Simulation summary

crystal  case  method  remark  result
the gas-phase reaction Sn(dmamp)2 + HF → SnF(dmamp) + Hdmamp  dmamp: 1-dimethylamino-2-methyl-2-propoxo  transition-state theory on PBE0-D3(BJ)  not checked against measurements; the saddle lies below the separated products; the reactants first form a complex; the barrier from the reactants' complex may be much higher  base-10 logarithm of the per-molecule reaction rate in s⁻¹ at 200 °C and p(co-reactant) = 100 Pa 5.8; base-10 logarithm of the per-molecule reaction rate in s⁻¹ at 300 °C and p(co-reactant) = 100 Pa 5.1; base-10 logarithm of the per-molecule reaction rate in s⁻¹ at 400 °C and p(co-reactant) = 100 Pa 4.7
amorphous-phase InGaZnO4  In atom (bonded to 6 O; 3.71 Å from the defect) at an O vacancy holding one H (charge +1; as H on metal; the missing O was bonded to 3 In and 1 Ga; nearest metals Ga at 1.9 Å, In at 2.2 Å, In at 2.4 Å, In at 2.6 Å and Ga at 3.6 Å)  DFT-r2SCAN  not checked against measurements; a learned potential made the glass; without the cell's charged background, about 0.2 eV higher per unit of positive charge; with the core hole its sign may differ  In 1s BE shift (initial state only) vs. mean In BE of the defect-free film -0.05 eV; change in the atom's initial-state In 1s binding energy on introducing the defect 0.03 eV